[r2SCAN+rVV10//rev-vdW-DF2] CH(CH2CH3)CH2CH2CH2CH2CH2 ring adsorbed on Mo(110) (remark: the same calculation in rev-vdW-DF2 missed its lab check on binding energies): ΔG_ads (harmonic approximation, 200 °C, 10 Pa) = 0.21 eV, ΔG_ads (harmonic approximation, 300 °C, 10 Pa) = 0.47 eV, ΔG_ads (harmonic approximation, 400 °C, 10 Pa) = 0.71 eV